Calculated properties

1. C₆H₁₅NO₈ in No. 4: r²SCAN+rVV10 pressure derivative of the band gap -11.9 meV/GPa, computed band gap volume deformation potential 0.26 eV, computed hydrostatic deformation potential of the lowest direct gap (dE/d ln V) 0.88 eV, bulk modulus B 21.6 GPa
2. Tl₂Pb₂NpO₆ in No. 12: r²SCAN+U mean net atomic charge of Tl from Bader analysis 0.73 e, mean net atomic charge of Pb from Bader analysis 1.33 e, mean net atomic charge of Np from Bader analysis 2.75 e, mean net atomic charge of O from Bader analysis -1.15 e
3. Cs₂CuBr₄ in No. 123: r²SCAN+rVV10 heat of formation -1.34 eV per atom
4. Ca₂GdTaO₆ in No. 7: DFT-r2SCAN mean net atomic charge of Ca from Bader analysis 1.59 e, mean net atomic charge of Gd from Bader analysis 2.15 e, mean net atomic charge of Ta from Bader analysis 3.00 e, mean net atomic charge of O from Bader analysis -1.39 e
5. Li₂Np₂VS₆ in No. 12: DFT-r2SCAN effective density of states for holes at T = 300 K 1.4e+20 cm⁻³, valence-band separation Ev1 − Ev2 within the VBM spin channel 0.09 eV, energy separation between the spin-up and spin-down valence-band maxima 1.59 eV
6. YCu₄In₆ in No. 121: DFT-r2SCAN reflectance at a wavelength of 450 nm 72 %, reflectance at a wavelength of 550 nm 69 %, reflectance at a wavelength of 633 nm 70 %, reflectance at a wavelength of 650 nm 69 %
7. Sc₄Rh₃Ga in No. 123: DFT-r2SCAN incompressibility 128 GPa
8. Fe2NbV3(PO4)6 in P1: DFT-HSE06 computed electronic band gap 2.56 eV